RPBE on r²SCAN geometries run on amorphous SiO2 with 4.1 Si-CH3 per nm², recoil ejection of O from the surface, kick along the outward normal to the O atom, which has 2 O-Si bonds to the surface and lies 1.86 Å below the highest atom, 1.45 nm² cell at 0 K (remark: not checked against measurements; a learned potential made the glass) finished: energy cost of removing a neutral oxygen atom with all atomic positions fixed = 8.40 eV
HSE06 on r²SCAN geometries run on amorphous InGaZnO4, O atom (bonded to 2 In, 1 Ga and 1 Zn at 1.94 to 2.20 Å), defect-free, quenched sample 5 (remark: such values missed their lab check; a learned potential made the glass) finished: ¹⁷O quadrupole coupling constant (C_Q) = -2.17 MHz
RPBE//rev-vdW-DF2 run on reaction Cu(C2H5)* + H* → Cu* + C2H6* on Cu(111) (remark: the saddle is only one stage's, and another may be higher; DFT didn't follow the whole path) finished: transition-state energy relative to the separately adsorbed reactants = 0.73 eV
r²SCAN+rVV10//rev-vdW-DF2 run on the reaction CO2* → CO* + O* on Ir(111) precovered with 3.9 CH per nm², 1.03 nm² cell (remark: the same calculation in rev-vdW-DF2 missed its lab check on clean surfaces' barriers) finished: energy barrier for the surface reaction from the adsorbed initial state = 0.72 eV, transition-state energy relative to the separately adsorbed products = 1.23 eV, Ea,app (from the gas-phase reactant) = 0.42 eV, transition-state destabilization relative to the clean surface, both energies referenced to the gas (positive = less stable) = 0.26 eV
rev-vdW-DF2 run on surface reaction CH3C_ads → CH3_ads + C_ads over Co(0001) finished: C–C distance at the transition state (breaking bond) = 2.09 Å, rigid-slab imaginary frequency at the first-order saddle point, given as a positive number = 346 1/cm, net Bader charge of the adsorbate at the transition state = -0.63 e, ZPE correction to Ea,fwd = -0.07 eV
optB88-vdW//rev-vdW-DF2 run on surface reaction TiF4* → TiF3* + F* on the Al-terminated γ-TiAl(110) surface (remark: this method puts whole depositions too far uphill) finished: energy change of the surface reaction, each species adsorbed on its own = 0.87 eV
RPBE//rev-vdW-DF2 run on reaction Ru(cymene)(tmm)(g) + 4 H2(g) → Ru(s) + 7 C2H4(g), cymene: p-cymene, tmm: trimethylenemethane (remark: this method missed its lab check, putting depositions too far uphill) finished: E_elec(products) − E_elec(reactants) = 0.59 eV, ΔG_rxn (200 °C, each gas at 1 bar) = -1.46 eV, ΔG_rxn (300 °C, each gas at 1 bar) = -1.94 eV, ΔG_rxn (400 °C, each gas at 1 bar) = -2.41 eV
CCSD(T)//PBE0-D3(BJ) run on gas-phase reaction AsH2Cl → AsH2 + Cl finished: bond dissociation enthalpy (BDE) at 298 K = 297.2 kJ mol⁻¹
DFT-PBEsol run on clean Si(001)-2×1, band of the Si-H stretch of SiH bonded to three Si (one mode per cell) at the reacting site after the step Si2H6(g) → Si2H5* + H* (at neighbouring atoms of two dimers in one row (bare Si and bare Ge)), 2.4 nm² cell (remark: the product may have lower forms) finished: harm. freq. = 2077 1/cm
r²SCAN+rVV10//rev-vdW-DF2 run on the reaction MoCl5* + SiI3* → MoCl4* + SiClI3* on Si-terminated Mo3Si(110) (remark: the same calculation in rev-vdW-DF2 missed its lab check) finished: transition-state energy relative to the separately adsorbed reactants = 0.96 eV
r²SCAN + a Boltzmann size-effect model run on CsCl-type LiAg (Pm-3m), (110) top surface, current along [001], single crystal with fully diffuse surfaces (remark: not checked against measurements; its bulk resistivity comes from a calculation that missed its lab check) finished: electrical resistivity at T = 295 K for a square cross-section interconnect line with 5 nm width = 21.3 μΩ-cm, electrical resistivity at T = 295 K for a square cross-section interconnect line with 10 nm width = 14.2 μΩ-cm, electrical resistivity at T = 295 K for a square cross-section interconnect line with 20 nm width = 10.7 μΩ-cm
HSE06-D3(BJ)//r²SCAN+rVV10 with a CCSD(T) cluster correction run on otherwise H-terminated Si(110), reaction CH3* + H* → CH4(g) (recombinative desorption) at two bonded surface atoms (Ge-CH3 and Ge-H), 1.25 nm² cell (remark: not checked against measurements) finished: net reaction energy to the desorbed, separated products = 1.17 eV, ΔEr to the adsorbed product state, prior to desorption = 0.99 eV, energy cost of desorbing the gaseous product from the surface = 0.18 eV
DFT-PBEsol run on β-Si3N4(0001) with 6.0 NH2 and 6.0 NH per nm², band of the C-C stretch of CH3 bonded to C (mixed with the wag of CH2 bonded to C and Si; one mode per cell) at the reacting site after the step N-H* + Si(nPr)Cl3 → N-Si(nPr)Cl2* + HCl, 1.5 nm² cell (remark: not checked against measurements; the product may have lower forms) finished: out-of-plane IR intensity per cell = 0.3 km/mol
HSE06 on r²SCAN geometries run on amorphous 3:1:2 indium-gallium-zinc oxide, Zn atom (bonded to 4 O at 1.90 to 2.07 Å), defect-free, quenched sample 7 (remark: such values missed their lab check; a learned potential made the glass) finished: ⁶⁷Zn quadrupole coupling constant (C_Q) = 10.1 MHz
DFT (LDA) run on Pca2₁ Hf0.25Zr0.75O2 with 3.12% Ge on the cation sites, stress-free, one quasi-random Zr24Hf7GeO64 cell (remark: not checked against measurements) finished: bulk modulus K (VRH) = 221 GPa, Hill-averaged shear modulus = 108 GPa
DFT (r2SCAN) run on wurtzite AlN with Sb on 16.7% of the cation sites, stress-free, one quasi-random Al40Sb8N48 cell (remark: the same calculation in r2SCAN+rVV10 missed its lab check) finished: ε∞,⊥ = 6.11, extraordinary component of the high-frequency dielectric tensor, E ∥ c = 7.00
PBE0-D3(BJ)/SMD//B3LYP-D4 run on HF-mediated Ge–Si bond scission in the SiGe model cluster GeF3-SiH3 in water, 3 further explicit waters, etchant at 1 mol/L, associative path (remark: this method missed its lab check; the change with temperature is unreliable; ωB97M-V's barriers for Ge and SiGe are far above those from measured etch rates) finished: log10 of the Eyring rate constant per bond (s⁻¹) at 80 °C and 1 M etchant = -15.3
transition-state theory on rev-vdW-DF2//r²SCAN+rVV10 run on amorphous Al2O3 with 7.2 OH/nm², reaction O-H* + MoF6 → O-MoF5* + HF at a full inhibitor layer of ethanol (bound by EtOH + OH* → C2H5O* + H2O; 5.4 per nm²), less one molecule per cell,, 1.11 nm² cell, gas at 10 Pa (remark: not checked against measurements; one patch of a glass that a learned potential made; the slab has a lower form; with estimated vibrations) finished: base-10 logarithm of the per-site net rate in s⁻¹ at 250 °C, assuming no competing reactions = -8.0, base-10 logarithm of the per-site net rate in s⁻¹ at 400 °C, assuming no competing reactions = -6.5, base-10 logarithm of the per-site net rate in s⁻¹ at 550 °C, assuming no competing reactions = -5.5
DFT (r2SCAN) run on interstitial H at the Σ11 (113)[1-10] symmetric tilt grain boundary in fluorite NiSi2, most stable interstitial site, one solute atom per 0.72 nm² (remark: not checked against measurements) finished: energy of the segregated solute minus that of the solute at an interstitial site in bulk NiSi2 = -1.22 eV
DFT-PBEsol run on non-crystalline Al3Lu, melt-quenched (remark: a learned potential made the glass) finished: smallest distance between two lutetium atoms = 3.09 Å, shortest Lu–Al nearest-neighbor distance = 2.77 Å, smallest distance between two aluminum atoms = 2.50 Å
LAK on r²SCAN geometries run on amorphous 5:1:3 indium-gallium-zinc oxide, O atom (bonded to 3 In and 1 Ga; 3.21 Å from the defect) at interstitial H (charge +1; as a hydroxyl; nearest metals Zn at 2.4 Å, In at 2.7 Å, In at 2.9 Å, In at 2.9 Å and In at 2.9 Å) (remark: such values missed their lab check; a learned potential made the glass; includes a lasting rearrangement of the glass) finished: ¹⁷O quadrupole coupling constant (C_Q) = -2.83 MHz
vdW-DF2 run on HfCp(NMe2)3 adsorbed on TiN(111), with a full layer of O in the places of the next N, coverage 0.68 per nm², intact (remark: an idealized termination; a bond of the surface opens) finished: shortest interfacial N-Ti bond, adsorbate N to substrate Ti = 2.10 Å
ωB97M-V//ωB97X-D3(BJ) run on the gas-phase abstraction Ir(acac)(CO)2 + Cl → Ir(CH3C(O)CHC(CH2)O)(CO)2 + HCl, acac: acetylacetonate (remark: this method missed its lab check on activation energies) finished: enthalpic barrier at 298 K from infinitely separated reactants along the doublet reaction path = -6.0 kJ mol⁻¹
hybrid DFT (HSE06) run on m-HfO2, N interstitial (remark: the guest may have taken a host atom's site) finished: r_min(N–Hf), charge state q = -3 = 2.08 Å
LC-ωPBE-D3(BJ)/SMD//B3LYP-D4 run on HF2⁻-induced splitting of B(OH)2-NHSiH3 (SiBN model cluster) at its B–N bond under aqueous conditions, 3 further explicit waters, etchant at 1 mol/L, an alternative to the lowest path found, associative path (remark: this method missed its lab check) finished: Gibbs free energy barrier at 25 °C (largest rise from the reactants or any preceding minimum) = 87.3 kJ mol⁻¹
HSE06-D3(BJ)//r²SCAN+rVV10 run on H-covered 4H-SiC(0001), reaction SiH4(g) + H* → SiH3* + H2(g) (exchange with a surface group; the molecule's Si atom gives one of its own H atoms to the leaving group, and takes the surface's) at a surface Si atom, 0.98 nm² cell (remark: not checked against measurements) finished: adsorption energy before reaction (negative if bound) = -0.21 eV, E_rxn (separated products vs. separated reactants) = 1.66 eV, pre-desorption reaction energy, from separated reactants to adsorbed products = 1.60 eV, energy cost of desorbing the gaseous product from the surface = 0.06 eV
harmonic transition-state theory on RPBE//rev-vdW-DF2 run on dissociation of adsorbed Si2H6 into adsorbed SiH3SiH2 and an adsorbed H atom on Ni-terminated δ-Ni2Si(100) (axes b < a < c) (remark: a bond is so stretched that an adsorbate may be little more than its pieces; it probably has a faster way to split) finished: log10 of the backward rate constant in site⁻¹ s⁻¹ at 300 °C and unit coverages = 11.9
DD-PBE0 run on interstitial O in amorphous In-Ga-Zn oxide (In:Ga:Zn = 4:2:3), at a site where it rests at charge 0 as a peroxide ion, with O bonded to Zn at 1.91 Å, Zn at 2.05 Å, and O bonded to In at 2.13 Å, In at 2.28 Å, In at 2.52 Å (remark: a learned potential made the glass; not checked against measurements, and a related check on crystals missed; a single hole may be bound too weakly; one site in one model) finished: (0/-) acceptor level below the conduction band = -0.16 eV, (-/2-) double acceptor level below the conduction band = 1.42 eV, (0/-) acceptor level above the valence band = 3.10 eV, (-/2-) double acceptor level above the valence band = 1.53 eV
RPBE//rev-vdW-DF2 run on C2H2 on the Sc/Si-terminated ScSi(010) surface (c < a < b setting) (remark: the same calculation in rev-vdW-DF2 missed its lab check; the program warned about an electronic state) finished: chemisorption or physisorption energy (negative if bound) = -1.40 eV, E_f (vs. CH4(g), H2(g)) = 3.14 eV
r²SCAN+rVV10 run on hydroxylated monoclinic ZrO2(-111) slab carrying 2.3 terminal OH groups, 2.3 bridging OH groups and 2.3 H2O molecules per square nanometer, band of the bend of OH bonded to two Zr (the lower in wavenumber of 2 such; 3 modes per cell), 1.3 nm² cell (remark: not checked against measurements) finished: out-of-plane IR intensity per cell = 250 km/mol
DFT (r2SCAN) run on amorphous In-Ga-Zn oxide (In:Ga:Zn = 4:1:1), O atom (bonded to 2 In and 1 Ga; 3.73 Å from the defect) at interstitial H (charge +1; as a hydroxyl; nearest metals In at 2.7 Å, In at 2.8 Å, In at 2.9 Å, In at 3.0 Å and In at 3.1 Å) (remark: not checked against measurements; a learned potential made the glass; includes a lasting rearrangement of the glass; without the cell's charged background, about 0.2 eV higher per unit of positive charge; with the core hole its sign may differ) finished: initial-state O 1s core-level shift (CLS) from the mean O binding energy in the defect-free film = 0.01 eV, initial-state O 1s core-level binding energy shift relative to the same atom in the defect-free structure = -0.41 eV
hybrid DFT (HSE06) run on sinoite (Si2N2O), C–vacancy defect pair (C_N–V_O), charge 0, spin 1/2, about C1 symmetry, nucleus: N with 3 Si at 1.72 to 1.73 Å, 2.8 Å from the atom with the most spin finished: principal component of A(¹⁴N) with the smallest absolute value = 5.94 MHz, ¹⁴N HFC principal value Aii (second largest in magnitude) = 5.98 MHz, largest-magnitude principal value of the ¹⁴N hyperfine tensor = 11.6 MHz, core polarisation term of the ¹⁴N isotropic HFCC = -1.64 MHz